In3AlSb3As in Pmm2 / PBEsol / shear modulus (Hill average): 23.52 GPa / Young's modulus (Hill average): 60.58 GPa / highest zone-centre vibration of the computed cell: 308.6 cm⁻¹ / energy of mixing from In3AlAs4 and In3AlSb4 in the Pmm2 structure: 13.07 meV/atom / Poisson's ratio (Hill average): 0.288 / Vickers hardness (empirical estimate): 3.551 GPa